Simulation summary

unsupported (001) nanosheet comprising 6 cationic layers of m-ZrO2 (P21/c), 2×1 cell, bare, doped with 2 Dy for Zr and 1 O vacancy per 54 Å² cell, dopants in the middle layers by LDA on r2SCAN+rVV10 geometries (remark: not checked against measurements; includes the doped film's leaving its phase) → solution energy (taking up bixbyite Dy2O3 and giving off monoclinic ZrO2) 0.016 eV per Dy, magnitude of the change on doping in the vacuum-level step 0.04 eV